ordered InP₀.₅As₀.₅ in R3m was studied in RPBE, where its calculated HOMO-LUMO gap equals 0.000 eV.
A neutral Pd-on-Se antisite defect (Pd(Se)) in LaPd₃Se₄ in Pm-3n (32 atoms per supercell) was studied in DFT (PBE), where its calculated HOMO-LUMO gap equals 0.000 eV.
Within r2SCAN meta-GGA, zinc-blende CdO is found to have a calculated HOMO-LUMO gap of 0.046 eV.
A Si dopant on a Sb site (Si(Sb)) (site 1 of 2) in In₇As₄Sb₃ in P1 (sublattice concentration 1/6) was studied in r2SCAN meta-GGA, where its calculated HOMO-LUMO gap equals 0.000 eV.